r2SCAN predicts that Al4NP2Sb in Pm has a mean first-shell distance at the Al site of 2.203 angstrom.

OFR2 gives C₄OZr₅ in Immm a ΔHf of -1.44 eV per atom.

HSE03 gives C₃Nb₅TaTe₆ in Cm (on the lattice of TaNb5C3Se6) a calculated E_gap of 0.00 eV.

LDA predicts that Al₃InRh₄ in P4/mmm (-2% biaxial strain in the (001) plane) has an average DOS within approximately ±0.2 eV of the Fermi level of 0.289 states/eV per atom.

HSE06+D3 predicts that C₁₈H₄Br₄N₄S₄ in P1̄ (at 2 GPa) (remark: doubtful) has a CBM effective mass of 1.03 m₀.

r2SCAN predicts that Al₂CoHf₂Ir₂Ni in P4̄m2 (+2% uniaxial strain along [100]) has a net spin moment of 0.15 μ_B/atom.

r²SCAN-L gives AgCl₄Cu₂ in P4̄2m (at 1 GPa) (remark: doubtful: the average over energy may be far from the value at the Fermi level itself, and can even change the other way) an average DOS within approximately ±0.2 eV of the Fermi level of 1.100 states/eV per atom.

r²SCAN-L predicts that O₆Ta₂Ti in C2/m (C2/m order with 67% unlike pairs) has an average DOS within approximately ±0.4 eV of the Fermi level of 0.401 states/eV per atom, a DOS spin polarization near EF of 38.45 % and a maximum local spin moment of 1.026 μB.

MS-PBEl predicts that Mn₂Pd₃Pt₃ in P1 (on the lattice of Mn2Pt3Ni3) has a net spin moment of 0.00 μ_B/atom.

HSE12s gives PbNiO3 in Pm-3m an average volume per atom of 10.5 Å³/atom.

PBEsol+DMFT gives O₆Pt₃Tc in Cmmm a calculated E_gap of 0.00 eV.

HSE06 predicts that CoCuNbRh in F4̄3m has an average DOS within approximately ±0.2 eV of the Fermi level of 0.179 states/eV per atom and a ⟨vF⟩ of 4.635 10⁵ m/s.

GAM predicts that CCl₆SeSr₆ in P4/mmm has a C44 of 13.72 GPa, a Poisson's ratio from the Hill-averaged bulk and shear moduli of 0.249, an aggregate compressional wave velocity VP of 4.263 km s⁻¹, a polycrystalline shear wave velocity of 2.464 km s⁻¹ and an elastic Debye temperature θD of 259.0 K.

PBEsol+SOC predicts that CrAs₂ (chromium diarsenide) in Pnnm (remark: not the ground state) has a net spin moment of 0.73 μ_B/atom.

PBEsol gives AgAl₆NiRu₂ in Amm2 a ΔHf of -0.47 eV per atom.

OFR2 gives BaIr in Pnma an average volume per atom of 29.7 Å³/atom.